Simulation summary

Ti2InAl (space group P4/mmm, no. 123) by r2SCAN => basal-plane ρλ 8.438 10⁻¹⁶ Ω m², out-of-plane (c-axis) ρλ product 41.98 10⁻¹⁶ Ω m²
TaRu5Al4 (space group P4/mmm, no. 123) by HSE06 => mean atomic volume 13.7 A^3/atom
K4ZnSb2 (space group R-3m) by AK13 => mean electronic dielectric constant ε_∞ 3.729, zero-frequency electronic refractive index (directional average) 1.931
BaSrCa3Te5 (space group Cm) by PBEsol => m_h* (harmonic average over directions) 0.324 m_e, maximum zone-centre vibrational frequency of the computational cell 186.7 cm^-1, mixing energy relative to BaCa4Te5 and BaSr4Te5 in the C2/m structure 4.885 meV/atom
Li3SbS3Te (space group R3m, no. 160) by SevenNet-0 (machine-learned potential) => mean atomic volume 33.0 A^3/atom
CaLa2InS (space group P4/mmm, no. 123) by r2SCAN => DOS within ~0.2 eV of E_F 0.488 states/eV per atom, G_VRH 28.93 GPa, VRH Young's modulus 72.59 GPa, stiffness matrix element C11 133.8 GPa, stiffness matrix element C12 10.31 GPa, stiffness matrix element C13 13.73 GPa
BaPb2SrO4 (space group Cmmm, no. 65) by r2SCAN (remark: doubtful) => CBM effective mass 0.18 m_e
TiCuPtAl (space group F-43m, no. 216) by HSE06 => DOS within ~0.2 eV of E_F 0.172 states/eV per atom, average v_F 2.688 10⁵ m/s, G_VRH 55.19 GPa, VRH Young's modulus 150.1 GPa, Hill-averaged Poisson ratio 0.359
Cs2Ca2AsSb (space group P4mm, no. 99) by mBEEF (remark: doubtful) => m_h* (harmonic average over directions) 3.452 m_e
Ti4N2PSe (space group P-6m2, no. 187) by HSE06 => calculated VBM–CBM gap 0.00 eV
CaAlSi (space group P4/nmm) by PBEsol => DOS within ~0.2 eV of E_F 0.623 states/eV per atom, G_VRH 37.40 GPa, VRH Young's modulus 91.92 GPa, stiffness matrix element C11 102.4 GPa, stiffness matrix element C12 31.11 GPa, stiffness matrix element C13 35.58 GPa
WMoO6 (space group R3m, no. 160) by N12 => ΔH_f -2.00 eV atom⁻¹
LaPdCuZn (space group R3m, no. 160), under biaxial strain of -1.2% in the (11-20) plane by optB88-vdW => mean atomic volume 20.4 A^3/atom
TiPtPd2 (space group P4/mmm) by LDA => DOS within ~0.2 eV of E_F 0.377 states/eV per atom, average v_F 2.506 10⁵ m/s
MgTe (space group P42/mnm, no. 136), under an applied pressure of 1 GPa by evGW@r2SCAN => calculated VBM–CBM gap 4.51 eV [measured: MgTe (phase not stated) at ambient pressure: band gap = 3.5 eV (approximate value)]
Ta2NbPt (space group P4/mmm) by HSE06 => ΔH_f -0.40 eV atom⁻¹